Crystal & Space group & System & Functional & Remark & Result \\
\hline
elementary step *SiClOCH(CH2N(CH3)2)(CH3) → *SiOCH(CH2N(CH3)2)(CH3) + *Cl over NiSi2(111) (Si-terminated) & - & - & r2SCAN+rVV10//rev-vdW-DF2 & not checked against measurements & reaction energy (each species adsorbed separately) -0.16 eV \\
ZnGaInO4 & P2/m & indium–oxygen divacancy, with its cations ordered, on the In site with 6 O neighbours at a mean 2.19 Å and the O site with 3 In + 1 Zn neighbours at a mean 2.12 Å, net spin 2 μB at charge +1 and 1 μB at charge 0 & HISS & one charge is never the lowest (negative U); such values missed their lab check & vertical emission energy if radiative (electron capture at charge +1) 1.51 eV; vertical photoionization energy (hole release from charge +1) 2.53 eV \\
reaction SiCl4 + HF → HCl + SiFCl3 in aqueous solution & - & undissociated molecules at 1 mol/L in pure water, no explicit solvent & DLPNO-CCSD(T)/CBS//B3LYP-D4 plus ωB97M-V/SMD solvation & checked against only a few measurements; the continuum hydrates HF too weakly & Gibbs energy of reaction at 25 °C -40.9 kJ/mol \\
sp²-bonded amorphous phase of BN & - & one Ar atom, at one cell's bottleneck, centred 2.09 Å from the nearest atom of the undisturbed glass, closest contact Ar to B 2.32 Å, at the transition state & r2SCAN+rVV10 & the glass is a bond-switching model; bonds of the glass change; counted from a lower form of the glass; one of the path's saddles is unconfirmed, so the barrier may be too low & Bader charge of Ar -0.03 e; largest displacement of an atom of the glass 0.55 Å; strain energy of the glass 1.90 eV \\
α-Sb2Te3 & - & tin atom occupying a tellurium lattice site, on the 6c site with 3 Sb neighbours at a mean 3.00 Å & HSE06 & - & distance from the Sn atom to its nearest neighbour, Sb (charge -1) 2.97 Å; displacement of the Sn atom from the lattice site (charge -1) 0.48 Å; distance from the Sn atom to its nearest neighbour, Sb (charge -2) 2.97 Å; displacement of the Sn atom from the lattice site (charge -2) 0.50 Å \\
polar orthorhombic (Pca21) Hf0.5Zr0.5O2 with Al on 3.12% of the cation sites and F on 1.56% of the anion sites & - & stress-free, one quasi-random Zr16Hf15AlO63F cell, single domain, axis 1 the long one and 3 along the polarization as counted from fluorite & LDA & not checked against measurements & elastic constant C44 88 GPa; elastic constant C55 91 GPa; elastic constant C66 129 GPa \\
a 4-layer stack of H-MoTe2 in AbA BcB CaC BcB stacking & - & sites lettered from the bottom, anions in capitals & rev-vdW-DF2 & not checked against measurements & calculated band gap 0.84 eV \\
perovskite KNbO3 & - & (001) film at +2% biaxial strain, space group Amm2, pseudocubic axes a ≤ b, single domain at 0 K and fixed strain & r2SCAN+rVV10 with PBEsol's Born charges and ε∞ & this method missed its lab check; the cell is polar, so this may be a frozen ferroelectric's response & lowest principal static permittivity 15.5; middle principal static permittivity 23.4; highest principal static permittivity 103 \\
CH3C(C)C(CH2)CH2* + O* -> CH3C(C)C(CH)CH2* + OH* on Ru (10-15) & - & - & harmonic transition-state theory on RPBE//rev-vdW-DF2 & a much lower path may exist & log10 of the forward rate constant in s⁻¹ (200 °C, per site at unit coverages) -8.7; log10 of the forward rate constant in s⁻¹ (300 °C, per site at unit coverages) -5.0; log10 of the forward rate constant in s⁻¹ (400 °C, per site at unit coverages) -2.3; log10 of the backward rate constant in s⁻¹ (300 °C, per site at unit coverages) -0.4 \\
gaseous CdMe & - & - & PBE0-D3(BJ) & - & dipole moment 0.07 D; HOMO energy -5.01 eV; calculated HOMO-LUMO gap 2.76 eV; zero-point energy 89.0 kJ/mol; standard entropy at 298 K 264 J/(mol K); harmonic wavenumber of the strongest infrared band 1044 cm-1 \\
clean TiN(100) surface & - & MoCl5 adsorbed on a full inhibitor layer of HCOOH (bound by HCOOH → CHO2* + ½ H2; 5.6 per nm²), 1.78 nm² cell & r2SCAN+rVV10 & not checked against measurements; the adsorbed precursor is ionized, so this holds only at about one per cell & molecular adsorption energy (negative if bound) -1.57 eV \\
first transition state in the aqueous cleavage of the In-O bond of In(OH)2(H2O)-OSn(OH)3 (a cluster model of an oxide of In, Ga, Zn or Sn, such as IGZO or ITO) by HF2⁻ & - & 3 further explicit waters, etchant at 1 mol/L, a path on which the metal first binds the new group; at this point: In-F forms & ωB97M-V/SMD//B3LYP-D4 & - & In-O Wiberg bond order (bond to the leaving group) 0.35; intrinsic atomic orbital charge on the central In 1.61 e; intrinsic atomic orbital charge on the leaving O -0.88 e; In-F Wiberg bond order (forming bond) 0.11 \\